First-principles data

Ca2MgIr3Ga4 in P-4m2 by r2SCAN meta-GGA => real part of the dielectric function at 633 nm -8.7, optical dielectric constant (imaginary part, 633 nm) 17
Mg5Ir4Sn in C2/m by r2SCAN meta-GGA => real part of the dielectric function at 633 nm -7.4, optical dielectric constant (imaginary part, 633 nm) 17
LaMnNi3Al in P-6m2 by r2SCAN meta-GGA => real part of the dielectric function at 633 nm -2.7, optical dielectric constant (imaginary part, 633 nm) 19
BaCu2Ga5 in Immm by r2SCAN meta-GGA => real part of the dielectric function at 633 nm -9.3, optical dielectric constant (imaginary part, 633 nm) 30
Sc2Co3Zn in P6_3/mmc by r2SCAN meta-GGA => real part of the dielectric function at 633 nm -5.4, optical dielectric constant (imaginary part, 633 nm) 25
Ca2Ag4In3 in Cmce by r2SCAN meta-GGA => real part of the dielectric function at 633 nm -15, optical dielectric constant (imaginary part, 633 nm) 12
ScNiPtAl in F-43m by r2SCAN meta-GGA => real part of the dielectric function at 633 nm -4.1, optical dielectric constant (imaginary part, 633 nm) 11
MgPt2O6 in P-31m by r2SCAN meta-GGA => real part of the dielectric function at 633 nm 3.9, optical dielectric constant (imaginary part, 633 nm) 2.7